[Cu(SO4)(OH)]²⁻(aq), linear, singlet, ligand bound by 1 sulfuryl O; ligand, in any protonation state: sulfate | B3LYP-D4/C-PCM with no outer waters | bond length from Cu to the ligand's sulfuryl O 1.880 Å | bond distance between copper and the hydroxyl oxygen 1.846 angstrom
[Cu(SO4)2]³⁻(aq), linear, singlet, ligand bound by 2 sulfuryl O; ligand, in any protonation state: sulfate | B3LYP-D4/C-PCM with no outer waters | bond length from Cu to the ligand's sulfuryl O 1.875 Å